Simulation summary

formula & symmetry & system & functional & remark & result \\
\hline
free-standing hexagonal BN monolayer with one B atom replaced by Zr & - & - & HSE06 & the electrons may not be bound; such values missed their lab check & (-/0) level relative to the valence band maximum 5.37 eV; ε(0/-1) vs. vacuum -1.20 eV \\
Q³ α-cristobalite SiO2(101) surface (4.9 SiOH nm⁻²) & - & band of the Hf-N stretch of N bonded to two C and Hf (mixed with the rock of CH3 bonded to N; symmetric N-C stretch of CH3 bonded to N; 2 modes per cell) at the reacting site after the step Zr-O-H* + Hf(NMe2)4 → Zr-O-Hf(NMe2)3* + HNMe2 (earlier: ZrCl4 binds at O-H and loses Cl as HCl, then H2O replaces the grafted group's Cl with OH, releasing HCl (three times)), simulation cell of 1.6 nm² & r2SCAN+rVV10 & the product may have lower forms & average bond length for the stretching mode 2.031 Å; axial component of the bond's Cartesian interatomic force constant 18.2 eV/Å²; fraction of the band's vibrational character from the assigned motion 42 % \\
surface step Si3H8* → SiH3SiH2SiH2* + H* on the Ni termination of δ-Ni2Si(100) (cell axes b < a < c) covered beforehand with 2.9 PF3 per nm² & - & A = 1.05 nm² & RPBE//rev-vdW-DF2 & not checked against measurements; the layer rearranges into a higher form than its reference, and a lower one may exist; an adsorbate has partly split; it may split as it lands & energy of reaction with all species adsorbed separately -0.27 eV \\
hydroxylated wurtzite ZnO(10-10) bearing terminal OH, bridging OH and H2O at 3.0, 3.0 and 3.0 per nm² respectively & - & C atom (in C2H3O2; bonded to 2 O and C) of reacted acetic acid (split into C2H3O2 (on Zn) and H (on O)), surface coverage 0.75 nm⁻² & r2SCAN+rVV10 & other products may be lower & minimum bond distance r_min(C–O) 1.26 Å; longest C–O bond length 1.27 Å; d(C–C) 1.51 Å; vertical distance above the highest heavy atom of the adsorbate-free surface 0.9 Å \\
CuAu-I ordered In0.5Ga0.5As & - & Ta_{Ga}, ordered alloy, lowest-energy configuration for each charge state & DD-r2SCAN & not checked against measurements & minimum eigenvalue of the elastic dipole tensor P(q = +2), electron chemical potential at the VBM (positive for a defect that expands the host) 0.8 eV; middle of the three eigenvalues of the elastic dipole P, charge state q = +2, Fermi level pinned at the VBM, P > 0 for expansion 6.9 eV; highest elastic dipole principal value for the defect with charge +2, Fermi level at the top of the valence band (expansion positive) 6.9 eV \\
near-interface B_Si in SiO2/4H-SiC (polar faces) & - & 1.5 Å into the amorphous SiO2 from interface 2, the C face, (000-1), of 4H-SiC against SiO2, at a site bonded to 1 C + 3 O & r²SCAN & one site in one model; one charge is only metastable; the same calculation in HSE06 missed its lab check & thermodynamic transition level ε(+1/0) relative to the 4H-SiC valence band maximum -0.16 eV \\
layer of atomic O on stepped Rh(211) & - & O at a coverage of 9.9 × 10¹⁸ atoms m⁻² & r2SCAN+rVV10 on rescaled rev-vdW-DF2 geometries & the same calculation in rev-vdW-DF2 missed its lab check on pure metals; the slab may have a lower magnetic state & average adsorption energy per O atom relative to H2O(g) − H2(g), negative if exothermic 0.61 eV \\
diamond-cubic Ge & Fd-3m & Bi on Ge's site next to S on Ge's site, at the measured lattice, charge 0, spin 1/2, about Cs symmetry, nucleus: Ge with 4 Ge at 2.45 Å, 4.0 Å from the atom with the most spin, mean of 2 alike & HSE06 & this charge is never the stable one; sensitive to the k-mesh; the isotropic part lacks core polarization & isotropic ⁷³Ge hyperfine constant -25.2 MHz; b(⁷³Ge) (hyperfine tensor with A∥ = a + 2b) -1.79 MHz \\